Formula, Symmetry, Case, Theory, Result
Al3Cu3Ni(11-20) surface, #160, 6.7 Å thin film, DFT-LDA, work function 4.61 eV
Ir3Co5, I4/mmm, -, r2SCAN meta-GGA, density of states within about 0.4 eV of the Fermi level 1.014 states/eV per atom; spin polarisation near the Fermi level -39.51 %; largest spin moment on one atom 2.085 μB